| Crystal | Symmetry | System | Theory | Remark | Result | measured |
|---|---|---|---|---|---|---|
| NiRuHf2 | P4/mmm, no. 123 | - | PET-OMat-S (machine-learned potential) | - | lowest zone-center optical phonon frequency (negative if imaginary) 78.22 cm^-1 | - |
| Sc2Ge2Te5 | P-3m1, no. 164 | Sb(Te) defect (next to 3 Sc), 1-in-20 replacement | rev-vdW-DF2 | - | substitution energy 1.9 eV | - |
| rucklidgeite (Bi2PbTe4) | - | 2D sheet, 1L | rVV10 | - | ionization potential (IP) 5.5 eV | - |
| MoP | P-6m2 | (11-20) surface, 4.9 Å film | optB88-vdW | - | vacuum work function 5.0 eV | - |
| Ti4S4Te3Se | P3m1, no. 156 | - | DFT (LDA) | doubtful: it includes the strain energy of another functional's geometry | ΔH_f -1.3 eV/atom | - |
| TiHfS4 | P2/m, no. 10 | 2D sheet, 1L | r²SCAN+D3(BJ) | - | ionization potential (IP) 6.4 eV | - |
| LaNi2As2 | P4/nmm | (100) surface, 4.2 Å film | DFT (PBEsol) | - | mean nearest-neighbour distance 2.428 Å; slab thickness between the outermost nuclei 2.710 Å; minimum atomic pair distance r_min 2.330 Å | - |
| ZrOS | P213 | - | HSE06@PBE | - | theoretical lowest direct band-gap energy E_dir 4.484 eV | - |
| diamond cubic elemental silicon(110) surface | - | 9.7 Å thick hydrogen-passivated film | DFT (PBEsol) | - | conduction band minimum below the vacuum level 3.7 eV | - |
| pyrite iridium(IV) oxide(001) surface | - | 9.7 Å thin film | revPBE | doubtful: it includes the strain energy of another functional's geometry | surface energy per unit area 1.5 J m-2 | - |
| lead monotelluride | Fm-3m, no. 225 | Bi(Te) defect, 1-in-16 replacement | DFT (LDA) | - | lattice parameter a 6.372 Å; average nearest-neighbor distance at the 6-coordinate dopant site 3.160 Å; ΔV/V (per-atom volumes) -0.482 % | - |
| SnSSe | - | 2D sheet | RPBE+D3 | doubtful | conduction band minimum below the vacuum level 5.0 eV | - |
| LuIn3 | Pm-3m | (111) surface, 10.3 Å film | DFT (LDA) | - | mean nearest-neighbour distance 3.103 Å; slab thickness between the outermost nuclei 8.109 Å; minimum atomic pair distance r_min 3.060 Å | - |
| ZnCd2MgS2O2 | Amm2, no. 38 | - | optB86b-vdW | - | theoretical largest energy gap near the Fermi level 1.038 eV; theoretical ε(lowest unoccupied) − ε(highest occupied) 1.038 eV | - |
| TiNb2HfC4(010) surface | C2/m, no. 12 | 7.9 Å thin film | DFT (LDA) | - | density of states within about 0.2 eV of the Fermi energy 0.328 states/eV per atom | - |
| tetragonal hafnium(IV) oxide(100) surface | - | 9.0 Å thin film | DFT (PBE) | - | conduction band minimum below the vacuum level 1.9 eV | HfO2 (phase not stated): electron affinity = 2.5 eV |